DFT results

Sc2Mo2BC2 [P1] by r2SCAN → unit-cell edge length a 5.755 Å, b lattice parameter 6.394 Å, cell parameter along the c axis 6.405 Å, ρ 5.589 g/cm3, mean distance to the closest neighbouring atom 2.143 Å